- FeB-type thorium monosilicide(001), ThSi termination above ThSi: r2SCAN scalar surface stress ½ Tr f (positive if tensile) 0.8 N/m
- BaAgScSe2S (space group Cmcm), (011) surface, ending in Ag over SeS: r2SCAN scalar surface stress ½ Tr f (positive if tensile) 0.7 N/m
- tetragonal Ni2Pt3Zn(103) (space group P4/mmm), Ni2Pt3Zn termination above Ni2Pt3Zn: r2SCAN scalar surface stress ½ Tr f (positive if tensile) 2.4 N/m
- monoclinic InAsS(001) (space group P2_1/m), S termination above In: r2SCAN+rVV10 scalar surface stress ½ Tr f (positive if tensile) 2.6 N/m
- trigonal Co2Ni7(0001) (space group P-31m), 3 Ni termination above Co2Ni: r2SCAN scalar surface stress ½ Tr f (positive if tensile) 2.4 N/m
- tetragonal PtSe(101) (space group P4_2/mmc), Se termination above 2 Pt: r2SCAN scalar surface stress ½ Tr f (positive if tensile) -0.1 N/m
- tetragonal Pr9Ga4(001) (space group I4/m), Pr9Ga4 termination above Pr9Ga4: r2SCAN scalar surface stress ½ Tr f (positive if tensile) 1.1 N/m
- Ba2Cu2FeF12 (space group P-1), (1-10) surface, ending in F over F: r2SCAN scalar surface stress ½ Tr f (positive if tensile) 1.0 N/m